Within PBEsol ΔSCF on r2SCAN+rVV10 geometries, a surface W atom (bonded to 10 W, and to 2 C of the adsorbate; 0.1 Å above the adsorbate-free surface's top heavy atom; one of 2 alike) beside intact adsorbed benzotriazole on bare W(110) (coverage 0.88 per nm²) (remark: its lab check passed, but had no case like this) is found to have a binding energy of the W 4f7/2 photoemission line (zero at the Fermi level, calibrated using one measured line) of 31.30 eV and a XPS chemical shift of W 4f7/2 from the substrate component of -0.09 eV.
Within r2SCAN ΔSCF on r2SCAN+rVV10 geometries, a C atom (in C2H5S; bonded to 3 H and C) of reacted EtSH (split into C2H5S (on Si) and H (on C)) on adsorbate-free 4H-SiC(11-20) surface (θ = 0.93 nm⁻²) (remark: not checked against measurements; other products may be lower) is found to have a C 1s binding energy shift relative to C bonded to 3 H and C in gas-phase ethanethiol of -1.06 eV, an initial-state part of the C 1s shift (relative to C bonded to 3 H and C in gaseous EtSH) of 0.37 eV and a final-state (screening) part of the C 1s shift (relative to C bonded to 3 H and C in gaseous EtSH) of -1.43 eV.
The Cu solute atom at the (111) surface of cobalt [Fm-3m] (vicinal (332) face without reconstruction, 11.3 Å terraces separated by close-packed B ledges (triangular microfacets), one Cu solute per 7.3 Å of ledge, replacing an outermost-layer Co atom at the foot of the ledge) was studied in PBEsol (remark: converged only to about 0.04 eV), where its work-function shift Δφ with respect to the clean surface equals 0.03 eV.
Within RPBE, Mn→Al substitution (Mn in place of Al) at the Σ3 (111)[1-10] symmetric tilt GB in CsCl-structure RuAl (1 solute atom per 0.62 nm²) (remark: not checked against measurements; the fracture surfaces are metastable) is found to have a Rice-Wang ΔW_sep per solute, most favorable free-surface site on either side of the fracture (< 0 embrittling) of -0.17 eV.
Within HSE06, Sc on Zr's site next to interstitial H in monoclinic ZrO2 [P21/c] (charge -1, spin 1/2, about C1 symmetry, nucleus: Zr with 7 O at 2.13 to 2.26 Å, with the most spin) (remark: not checked against measurements; this charge is never the stable one) is found to have a quadrupolar coupling constant of ⁹¹Zr of -28.4 MHz and an asymmetry of the EFG tensor of 0.73.
CaNiIn4 [Cmcm] (averaged over orientations, single crystal with fully diffuse surfaces) was studied in PBEsol + a Boltzmann size-effect model (remark: not checked against measurements; its bulk resistivity comes from a calculation that missed its lab check), where its line resistivity at 295 K (5 nm CD, aspect ratio 1) equals 47.5 uOhm cm, its line resistivity at 295 K (10 nm CD, aspect ratio 1) equals 30.7 uOhm cm, its line resistivity at 295 K (20 nm CD, aspect ratio 1) equals 22.2 uOhm cm and its line resistivity at 295 K (50 nm CD, aspect ratio 1) equals 17.2 uOhm cm.
diffusion of manganese along the Σ3 (111)[1-10] symmetrical tilt grain boundary in body-centered cubic molybdenum was studied in r2SCAN (remark: this method missed its lab check), where its relative energy of substitutional Mn, referenced to the most stable Mn state there equals 0.00 eV, its excess energy of the Mn_Mo–V_Mo defect complex over the most favorable Mn state there equals 0.82 eV and its interstitial or interstitialcy Mn defect energy, with the most stable Mn state there as zero equals 0.11 eV.
The Si_Ga-Ca_Ga associate in wurtzite gallium nitride (charge 0, C1 symmetry, local vibrational mode: the 4th highest of 9, mostly of atoms other than the defect's Si) was studied in r2SCAN (remark: may lie within the host's longitudinal optical band), where its fraction of the mode's kinetic energy on one N atom 1.80 Å from the defect Si atom equals 0.27, its normalised kinetic energy distribution (KED) weight of the N atom contributing more to the mode out of 2 nearby equals 0.14, its fraction of the mode's kinetic energy on a nearby N atom (smaller contribution of 2 such atoms) equals 0.13 and its mode kinetic energy fraction on the defect Si equals 0.09.